We ran rev-vdW-DF2 on decomposition of adsorbed Mo(CH₂CHCHCH₂)(CH₂CHCCH₂) to adsorbed Mo(CH₂CHCHCH₂) and adsorbed CH₂CHCCH₂ on the Mo(110) surface (remark: the barrier may be far too high, as the path may not begin at the reactant's lowest pose) and found that its Mo-C separation at the saddle point for the dissociating bond is 3.36 Å, its modulus of the imaginary harmonic frequency of the transition structure on a rigid slab is 379 cm⁻¹, its transition-state net Bader charge of the adsorbate is -1.46 e and its ΔE_ZPE‡ for the forward reaction is 0.02 eV.

We ran rev-vdW-DF2 on the dissociation of Mo(cyclo[CCHCHCHCH])* into Mo* and cyclo[CCHCHCHCH]* on the Si-terminated Mo₃Si(110) surface (remark: a much lower path may exist) and found that its Mo-C separation at the saddle point for the dissociating bond is 2.82 Å, its modulus of the imaginary harmonic frequency of the transition structure on a rigid slab is 123 cm⁻¹, its transition-state net Bader charge of the adsorbate is -0.77 e and its ΔE_ZPE‡ for the forward reaction is -0.07 eV.

We ran rev-vdW-DF2 on the transfer of N(CH₃)₂ from adsorbed Mo(N(CH₃)₂)(NH₂) to the Mo/N-terminated β-Mo₂N(001) surface to leave adsorbed Mo(NH₂) (remark: the saddle has no imaginary mode on a rigid slab; an earlier saddle may be higher) and found that its Mo-C separation at the saddle point for the dissociating bond is 2.82 Å, its transition-state net Bader charge of the adsorbate is -0.65 e and its ΔE_ZPE‡ for the forward reaction is -0.06 eV.

We ran rev-vdW-DF2 on the splitting of Mo(CO)₃* into Mo(CO)₂* and CO* on the tetragonal MoSi₂(112) surface with silicon as the outermost layer and found that its Mo-C separation at the saddle point for the dissociating bond is 2.31 Å, its modulus of the imaginary harmonic frequency of the transition structure on a rigid slab is 119 cm⁻¹, its transition-state net Bader charge of the adsorbate is -0.41 e and its ΔE_ZPE‡ for the forward reaction is -0.04 eV.